First-principles data

RPBE on rescaled r2SCAN geometries run on Rh (rhodium metal) (Fm-3m, no. 225), freestanding (100) thin film (t = 1.14 nm), 6-atomic-layer slab, ordered Cl adsorption on the top side at a coverage of 6.9 × 10¹⁴ atoms/cm², conduction along [011] at 300 K (remark: not checked against measurements; functionals differ widely on its moments) finished: ballistic conductance per width (Fermi level shifted by -0.2 eV) = 19.6 G₀/nm, ballistic conductance per width (Fermi level shifted by -0.1 eV) = 18.1 G₀/nm, ballistic conductance per width (Fermi level shifted by +0.1 eV) = 19.7 G₀/nm, ballistic conductance per width (Fermi level shifted by +0.2 eV) = 18.9 G₀/nm
PBE0-D3(BJ)//ωB97X-D3(BJ) run on the gas-phase dissociative ionization e⁻ + PtMe2(PMe3) → PtMe(PMe3)⁺ + CH3 + 2 e⁻ (remark: not checked against measurements) finished: thermochemical threshold energy at 0 K = 8.31 eV
RPBE//r2SCAN+rVV10 run on bare monoclinic WO3(001), etch step CHF3(g) → CHF2 (on 1 O) + F (on 1 W) (CHF3 breaking its C-F bond), 1.08 nm² cell (remark: not checked against measurements; a lower path may exist) finished: activation barrier (from the adsorbed state) = 1.93 eV, transition-state energy (relative to the separated reactants) = 2.15 eV, reverse barrier = 1.62 eV, overall barrier (largest rise from any state to a later one) = 2.15 eV
r2SCAN+rVV10 run on Ag_5 cluster on clean Si-Co-Si-trilayer-terminated CoSi2(111), lowest in energy among the heaped or upright isomers finished: shortest Ag-Ag distance within the cluster = 2.71 Å, shortest distance to a surface Si atom = 2.53 Å, net Bader charge on the cluster = 0.08 e, net Hirshfeld spin moment on the cluster = 0.0 μB, adhesion energy against the free cluster frozen in this shape (positive if bound) = 9.30 eV
rev-vdW-DF2 run on bare (0001)-oriented Ru, band of the Ru-C stretch of C bonded to O and Ru (one mode per cell) at the reacting site after the step CoCp(CO)2 → Co(C5H5)(CO)* + CO*, A_cell = 1.0 nm² (remark: not checked against measurements; the product may have lower forms) finished: infrared intensity (per cell, field normal to the surface) = 1.4 km/mol
r2SCAN run on zinc-blende boron nitride, Be(B)–V(B) complex, lowest formation energy configuration for each q (remark: the pair may not be bound; not checked against measurements) finished: lowest principal value of the elastic dipole (positive if it expands the crystal) (charge -1, Fermi level at the valence band top) = 7.5 eV, middle principal value of the elastic dipole (positive if it expands the crystal) (charge -1, Fermi level at the valence band top) = 10.9 eV, highest principal value of the elastic dipole (positive if it expands the crystal) (charge -1, Fermi level at the valence band top) = 11.7 eV
LAK on r2SCAN geometries run on amorphous ternary oxide containing gallium and zinc in a mole ratio of 1 to 2, O atom (bonded to 4 Zn; 3.85 Å from the defect) at an O vacancy (charge 0; the missing O was bonded to 2 Ga and 2 Zn; nearest metals Ga at 1.5 Å, Zn at 1.5 Å, Ga at 1.9 Å, Zn at 2.9 Å and Ga at 3.5 Å) (remark: such values missed their lab check; a learned potential made the glass; the sign means little, as η is near 1) finished: quadrupole coupling C_Q of ¹⁷O = 1.23 MHz
HISS run on an O vacancy with added 2 F near the interface of orthorhombic Hf0.5Zr0.5O2(100) on amorphous Al2O3, 0.0 Å into the amorphous Al2O3 from interface 1 (remark: one site in one model; not checked against measurements) finished: binding energy (positive if bound) relative to 2 free F atoms (charge 0 before and after) = 11.99 eV, binding energy (positive if bound) relative to 2 free F atoms (charge -1 before and after) = 11.74 eV, binding energy (positive if bound) relative to 2 free F atoms (charge -2 before and after) = 12.18 eV, binding energy (positive if bound) relative to 2 free F atoms (Fermi level at the CBM of orthorhombic Hf0.5Zr0.5O2) = 12.05 eV
transition-state theory on RPBE//r2SCAN+rVV10 run on NH2/OH/NH-terminated a-Si2N2O (1.7, 3.4 and 3.4 groups/nm², respectively), etch step (*NH)2(*O)Si(OH) + HCl(g) → (*NH)2SiCl(OH) + *OH (HCl breaking the Si-O back bond), at the silicon atom that originally has 1.62 and 1.66 Å Si-O bonds and 1.70 and 1.73 Å Si-N bonds, losing the 1.66 Å bond, 1.18 nm² per cell (remark: r2SCAN+rVV10 missed its lab check on barriers; a higher saddle may lie on the way; a proton is already shared or passed in the adsorbed state; its edge-sharing tetrahedra may be unusually reactive; one patch of a glass that a learned potential made; one site of one small amorphous model; the saddle covers only a later part of the step; the surface is metastable, as it has a lower form) finished: log10 of the rate constant of crossing the barrier in s⁻¹ (from the adsorbed state, 25 °C) = -19.0, log10 of the rate constant of crossing the barrier in s⁻¹ (from the adsorbed state, 250 °C) = -5.2, log10 of the rate constant of crossing the barrier in s⁻¹ (from the adsorbed state, 600 °C) = 2.2
binary-encounter-Bethe (BEB) theory on G0W0 levels//ωB97X-D3(BJ) run on gaseous SnH2(CF3), name: dihydrido(trifluoromethyl)tin (remark: not checked against measurements) finished: total electron-impact ionization cross section at 10 eV = 0.102 Å², total electron-impact ionization cross section at 12 eV = 0.368 Å², total electron-impact ionization cross section at 15 eV = 1.17 Å², total electron-impact ionization cross section at 20 eV = 2.92 Å², total electron-impact ionization cross section at 30 eV = 5.94 Å², total electron-impact ionization cross section at 50 eV = 8.59 Å²
r2SCAN+rVV10 run on surface-fluorinated (-111)-oriented monoclinic HfO2 (fluorine areal density 18.3 nm⁻²), surface Hf atom (bonded to 4 F and 4 O; 2.2 Å below the adsorbate-free surface's top heavy atom) beside intact adsorbed MoF6, θ = 0.76 nm⁻² (remark: the surface is metastable, as it has a lower form; a bond of the surface opens) finished: shortest bond length Hf-F = 1.89 Å, longest bond length Hf-F = 2.22 Å, shortest bond length Hf-O = 2.10 Å, longest bond length Hf-O = 2.43 Å
r2SCAN run on GaSb (F-43m), in shear on (001) along [110], other stresses relaxed (remark: on a coarse k-mesh that may miss the band edges) finished: band gap (at r2SCAN's highest stress) = 0.00 eV
PBEsol ΔSCF on r2SCAN+rVV10 geometries run on adsorbate-free Pt (111) facet, N atom (in N2; bonded to N) of reacted N2O (split into N2 (on Pt) and O (on Pt)), θ = 0.94 nm⁻² (remark: not checked against measurements; other products may be lower) finished: core-level N 1s binding-energy shift (relative to N bonded to N and O in gaseous N2O, after adding the adsorbate-free surface's work function) = -7.20 eV
HSE06//r2SCAN+rVV10 run on tetragonal SrTiO3(001) with SrO termination, initially bare, after uptake of 9.9 HCl/nm², A = 1.21 nm² per surface cell (remark: a rebuilt layer, which a real surface needn't reach) finished: shift of the vacuum level from the unmodified surface (against the potential deep in the slab) = 4.50 eV
HSE06 run on orthorhombic PZO, point defect H(i) (remark: this charge state isn't settled) finished: distance from the H atom to its nearest neighbour, Pb (charge -3) = 2.01 Å
PBEsol run on (110)-oriented silicon with hydrogen surface termination outside the reaction site, band of the rock of SiH2 bonded to Ge and Si (mixed with the rock of SiH3 bonded to Si; one mode per cell) at the reacting site after the step Si2H6(g) → Si2H5* + H* (at two bonded surface atoms (bare Si and bare Ge)), A_cell = 1.3 nm² (remark: not checked against measurements; the product may have lower forms; less sure, as it couples to atoms that were held) finished: infrared intensity (per cell, field normal to the surface) = 0.4 km/mol
LAK on r2SCAN geometries run on amorphous multicomponent oxide with In, Ga and Zn cations in a mole ratio of 1:2:1, H atom (of a hydroxyl; nearest O at 1.003 and 1.59 Å; its O has Ga at 1.99 Å (which has 5 O), Zn at 2.25 Å (4 O), In at 2.28 Å (6 O)) at interstitial H (charge +1; as a hydroxyl; nearest metals Zn at 2.3 Å, In at 2.4 Å, Ga at 2.6 Å, In at 2.6 Å and Ga at 2.8 Å) (remark: such values missed their lab check, which had only other elements; a learned potential made the glass) finished: quadrupole coupling C_Q of ²H = 0.177 MHz, field-gradient asymmetry η = 0.04
r2SCAN run on zinc-blende SiGe, V(Si)–H(i) complex, atomically ordered alloy, net magnetization 0 μB/cell (q = +1), 1 μB/cell (q = 0) (remark: one charge would lose its carrier to a band) finished: mass-weighted displacement ΔQ between the charge states (+1/0) = 2.93 amu^½ Å, largest displacement of an atom between the charge states (+1/0) = 0.18 Å
optB86b-vdW on r2SCAN geometries run on Al1 C1 Ti2 (P6_3/mmc, no. 194), point defect Bi(C) (remark: not checked against measurements) finished: solution energy (against bulk Bi and diamond) = 8.06 eV
r2SCAN run on amorphous In-Ga-Zn oxide (In:Ga:Zn = 3:1:1), O atom (neighbours Zn at 2.01 Å (which has 4 O), In at 2.12 Å (5 O), In at 2.15 Å (5 O), In at 2.18 Å (5 O)), defect-free, quenched sample 6 (remark: not checked against measurements; a learned potential made the glass) finished: initial-state O 1s binding-energy shift (relative to its element's mean in the defect-free film) = 0.39 eV
PBE0-D3(BJ)//ωB97X-D3(BJ) run on homogeneous gas reaction YCl3 + CH3 → YCl2 + CH3Cl (abstraction route) (remark: the same calculation in ωB97M-V missed its lab check on transition metals' reaction enthalpies) finished: reaction enthalpy at 298 K = 154.8 kJ/mol
LC-ωPBE-D3(BJ)/SMD//B3LYP-D4 run on wet-chemical oxidation of the Ge–Ge bond in the germanium model Ge(GeH3)2(OH)-GeH3 with aqueous H2O2 as the oxidant, pathway other than the lowest located, oxidation via two or more elementary steps, 3 additional waters treated explicitly, 1 molar etchant (remark: this method missed its lab check; ωB97M-V's barriers for Ge and SiGe are far above those from measured etch rates) finished: Gibbs energy barrier at 25 °C (largest rise from the reactants or any minimum reached first) = 196.3 kJ/mol
optB88-vdW//rev-vdW-DF2 run on the reaction Cu(CF2C(O)CHC(CF3)O)* → Cu* + CF2C(O)CHC(CF3)O* on Al/Cu-terminated η2-CuAl(001) (axes b < c < a) (remark: this method puts whole depositions too far uphill) finished: reaction energy (each species adsorbed separately) = -0.29 eV
r2SCAN run on amorphous ternary oxide containing gallium and zinc in a mole ratio of 5 to 1, O atom (bonded to 2 Ga and 1 Zn; 3.86 Å from the defect) at an O vacancy with one H 3.9 Å away (charge +1; as H on metal; the missing O was bonded to 3 Ga; the metals nearest to the vacant site are Ga at 1.8 Å, Ga at 2.1 Å, Ga at 2.4 Å, Ga at 2.9 Å and Ga at 3.2 Å) (remark: not checked against measurements; a learned potential made the glass; without the cell's charged background, about 0.2 eV higher per unit of positive charge; with the core hole its sign may differ) finished: initial-state O 1s binding-energy shift (relative to its element's mean in the defect-free film) = -0.16 eV, initial-state O 1s binding-energy shift (relative to the same atom without the defect) = 0.10 eV